Calculated properties

Na3LuI6 (space group R3) / r2SCAN (remark: doubtful) / electron effective mass: 1.44 m0
rhombohedral In3Ga4P7 (space group R3m), at the lattice parameters of In3Ga4As7 / r2SCAN / mean nearest-neighbour distance: 2.485 Å / ⟨dNN⟩ (P site, 4-fold coordination): 2.540 Å
rhombohedral ordered SrTe0.25Se0.75 (space group R-3m) / PBEsol / lowest zone-centre optic mode frequency (negative when imaginary): 57.20 cm^-1 / mean high-frequency relative permittivity: 5.659 / direction-averaged n(0): 2.379 / signed birefringence (nε − nω): -0.011
orthorhombic CrWN2 (space group Pmm2) / r2SCAN / DOS within ~0.2 eV of EF: 0.642 states/eV per atom / ⟨vF⟩: 3.233 10⁵ m/s / Hill shear modulus: 172.2 GPa / Hill-averaged Young's modulus: 448.2 GPa / Poisson's ratio (Voigt–Reuss–Hill average): 0.301 / speed of sound (longitudinal, polycrystalline): 7.140 km s⁻¹